DFT results

r2SCAN+rVV10 predicts that the reaction HfCl4 → HfCl3* + Cl* at a full inhibitor layer of (dimethylamino)trimethylsilane (bound by SiMe3(NMe2) → SiC4H12N* + CH3*; 1.1 per nm²) on bare WC(0001) with an outermost W layer (0.88 nm² surface unit cell) has a TS bond length of the reacting Hf–Cl pair of 2.57 Å, a TS bond length of the reacting Cl–W pair of 2.87 Å and a TS bond length of the reacting Hf–W pair of 2.86 Å.
r2SCAN+rVV10 gives the reaction HfCl4 → HfCl3* + Cl* at a full inhibitor layer of acetic acid (bound by AcOH → C2H3O2* + ½ H2; 5.2 per nm²) on bare cubic TaN(100), distorted (1.54 nm² surface unit cell) (remark: the ideal slab's distortion is peculiar to this cell) a TS bond length of the reacting Hf–Cl pair of 3.25 Å, a TS bond length of the reacting Hf–Ta pair of 3.61 Å and a TS bond length of the reacting Cl–Ta pair of 2.45 Å.
r2SCAN+rVV10 gives the reaction HfCl4 → HfCl3* + Cl* at a full inhibitor layer of FC6H4NH2 (bound by FC6H4NH2 → C6H5NF* + ½ H2; 5.4 per nm²), less one molecule per cell, on clean Cu(111) surface (1.48 nm² surface unit cell) (remark: the inhibitors move aside, over an unknown barrier) a TS bond length of the reacting Hf–Cl pair of 3.40 Å and a TS bond length of the reacting Cl–Cu pair of 3.94 Å.
r2SCAN+rVV10 predicts that the reaction HfCl4 → HfCl3* + Cl* at a full inhibitor layer of (dimethylamino)trimethylsilane (bound by SiMe3(NMe2) → SiC3H9* + C2H6N*; 1.1 per nm²) on ruthenium (0001) surface with an ordered (2×2) oxygen adlayer in hcp hollows at 1/4 monolayer coverage (1.76 nm² surface unit cell) has a TS bond length of the reacting Hf–Cl pair of 3.20 Å, a TS bond length of the reacting Hf–O pair of 2.01 Å and a TS bond length of the reacting Cl–Ru pair of 2.91 Å.
r2SCAN+rVV10 gives the reaction HfCl4 → HfCl3* + Cl* at a full inhibitor layer of aniline (bound by aniline → C6H6N* + H*; 3.6 per nm²), less one molecule per cell, on bare CoSi2(111), ending in a Si-Co-Si trilayer (1.10 nm² cell) (remark: an unconfirmed saddle) a TS bond length of the reacting Hf–Cl pair of 2.69 Å, a TS bond length of the reacting Hf–Si pair of 3.12 Å and a TS bond length of the reacting Cl–Si pair of 2.63 Å.
r2SCAN+rVV10 predicts that the reaction HfCl4 → HfCl3* + Cl* at a full inhibitor layer of pinacolborane (bound by HBpin → BC6H12O2* + ½ H2; 2.7 per nm²), less one molecule per cell, on bare W(110) (1.48 nm² cell) (remark: the inhibitors move aside, over an unknown barrier) has a TS bond length of the reacting Hf–Cl pair of 2.83 Å and a TS bond length of the reacting Cl–W pair of 2.88 Å.
r2SCAN+rVV10 gives the reaction HfCl4 → HfCl3* + Cl* at a full inhibitor layer of butanethiol (bound by BuSH → C4H9S* + ½ H2; 5.7 per nm²), less one molecule per cell, on clean Ir(111) surface (1.59 nm² surface unit cell) a TS bond length of the reacting Hf–Cl pair of 3.81 Å, a TS bond length of the reacting Hf–Ir pair of 2.88 Å and a TS bond length of the reacting Cl–Ir pair of 2.36 Å.